Calculated properties

crystal  system  theory  remark  energy relative to the preferred form with site symmetry mmm [eV]  average bond length around Ce [angstrom]  shortest nearest-neighbour bond length at the cerium atom [angstrom]  max. Ce NN distance [angstrom]  Ce off-centering distance [angstrom]
rutile GeO₂ (P42/mnm) with Ce at 6.25% of the Ge positions and a dopant density of 2.2 × 10²¹ /cm³  periodic array of neutral dopants, at the undoped r2SCAN lattice, a competing form, site symmetry mm2  r2SCAN  not checked against measurements  -0.010  2.133  2.098  2.168  0.19